Computed values

silanol-terminated SiO2 (α-cristobalite, (101) face) with 4.9 single ≡Si–OH sites per nm², C atom (in C7H19HfN2O; bonded to 3 H and N; 3.9 Å above the adsorbate-free surface's top heavy atom) of the adsorbed product of the step O-Hf(NEtMe)3* + MeOH → O-Hf(NEtMe)2(OMe)* + HNEtMe (earlier: Hf(NEtMe)4 binds at O-H and loses NEtMe as HNEtMe), areal coverage of 0.61 per square nanometer by r2SCAN ΔSCF on r2SCAN+rVV10 geometries (remark: its lab check passed, but had no case like this; the product may have lower forms) → C 1s binding energy (referenced to the vacuum level of the adsorbate-free surface, calibrated to one measured line) 290.58 eV